Simulation summary

Within optB88-vdW//rev-vdW-DF2, the reaction cyclo[C(CH2CH3)(O)CHCHCHCH]* → CH3CH2C(O)CHCHCHCH* on Ru(0001) (remark: the same calculation in rev-vdW-DF2 missed its lab check) is found to have an E_TS − E_IS, with the adsorbed reactant as initial state of 0.64 eV.
Al(CH3)F* → Al(CH3)* + F* on Mo(110) was studied in optB88-vdW//rev-vdW-DF2 (remark: the same calculation in rev-vdW-DF2 missed its lab check), where its E_TS − E_IS, with the adsorbed reactant as initial state equals 0.44 eV.
Within RPBE//rev-vdW-DF2, Rh(PF3)2* dissociation into Rh(PF3)* and PF3* on Rh(211) (remark: the saddle is mainly another motion than the bond's breaking) is found to have an E_TS − E_IS, with the adsorbed reactant as initial state of 0.11 eV.